Simulation summary

Formula, Space group, Functional, Result
LuCm3V4O16, C222, r2SCAN, mean Bader charge (Lu) 2.30 e; mean Bader charge (Cm) 2.23 e; mean Bader charge (V) 2.26 e; mean Bader charge (O) -1.13 e
orthorhombic Ca₂PdPt₂, No. 71, r2SCAN, mean Bader charge (Ca) 1.40 e; mean Bader charge (Pd) -0.58 e; mean Bader charge (Pt) -1.11 e
triclinic Ca₃AgC, No. 2, r2SCAN, mean Bader charge (Ca) 1.07 e; mean Bader charge (Ag) -2.12 e; mean Bader charge (C) -1.10 e
tetragonal ZrTiCuAu, No. 99, r2SCAN, mean Bader charge (Zr) 0.77 e; mean Bader charge (Ti) 0.96 e; mean Bader charge (Cu) -0.52 e; mean Bader charge (Au) -1.21 e
tetragonal La₂Bi, No. 139, r²SCAN+rVV10, mean Bader charge (La) 0.88 e; mean Bader charge (Bi) -1.77 e
monoclinic Sc₄CBr₄Cl, No. 12, r²SCAN+rVV10, mean Bader charge (Sc) 1.59 e; mean Bader charge (C) -2.50 e; mean Bader charge (Br) -0.76 e; mean Bader charge (Cl) -0.84 e
CuCo2FeCr8S16, R3m, r2SCAN, mean Bader charge (Cu) 0.60 e; mean Bader charge (Co) 0.96 e; mean Bader charge (Fe) 1.22 e; mean Bader charge (Cr) 1.41 e; mean Bader charge (S) -0.94 e
orthorhombic BaPdThTe₃, No. 63, r²SCAN+rVV10, mean Bader charge (Ba) 1.39 e; mean Bader charge (Pd) -0.41 e; mean Bader charge (Th) 2.00 e; mean Bader charge (Te) -0.99 e
orthorhombic Ni₂BiAs, No. 57, r2SCAN, mean Bader charge (Ni) 0.01 e; mean Bader charge (Bi) 0.24 e; mean Bader charge (As) -0.25 e
hexagonal U₂Cr₃₀P₁₉, No. 174, r2SCAN, mean Bader charge (U) 1.43 e; mean Bader charge (Cr) 0.76 e; mean Bader charge (P) -1.35 e
orthorhombic SrMgGe₃, No. 63, r2SCAN, mean Bader charge (Sr) 1.38 e; mean Bader charge (Mg) 1.57 e; mean Bader charge (Ge) -0.99 e
ScTa2Ru2, Cmcm, r2SCAN, mean Bader charge (Sc) 1.50 e; mean Bader charge (Ta) 0.66 e; mean Bader charge (Ru) -1.41 e
cubic Hf₂FeCu, No. 225, r2SCAN, mean Bader charge (Hf) 1.29 e; mean Bader charge (Fe) -1.41 e; mean Bader charge (Cu) -1.16 e
monoclinic LiNpBr₅, No. 15, r²SCAN+U, mean Bader charge (Li) 0.90 e; mean Bader charge (Np) 2.19 e; mean Bader charge (Br) -0.62 e
trigonal RbCaPuBr₆, No. 163, r²SCAN+U, mean Bader charge (Rb) 0.88 e; mean Bader charge (Ca) 1.57 e; mean Bader charge (Pu) 1.96 e; mean Bader charge (Br) -0.74 e
monoclinic La₂TiN₃, No. 15, r2SCAN, mean Bader charge (La) 1.72 e; mean Bader charge (Ti) 1.82 e; mean Bader charge (N) -1.75 e